LaMoN3 (lanthanum molybdenum nitride) (R3c) / DFT (r2SCAN) / shear modulus 49 GPa / Young's modulus 133 GPa
Bi4Se3S3 (Pmc21) / r2SCAN+rVV10 / bulk modulus 36 GPa
Al2WO6 (aluminum tungsten oxide) (P4_2/mnm) / r2SCAN+U / shear modulus 146 GPa / Young's modulus 364 GPa
NaLaFe6Pt2Sb24 (R-3) / r2SCANh / calculated band gap 0.85 eV
Sc3B4Se (R-3m) / DFT (PBEsol) / formation energy -1.00 eV/atom
NiAs-type PtBi / r2SCAN, with independent particles / film's extinction coefficient k at 193 nm 1.96 / film's refractive index n at 193 nm 1.20 / thickness for an optical density of 3 at 193 nm 57 nm
ScIr2Al (Fm-3m), (110) surface / DFT (PBEsol) / work function 4.42 eV
LiCu2Mn6Te9 (lithium copper manganese telluride) (Imm2) / DFT (r2SCAN) / magnetic moment 1.50 μB/atom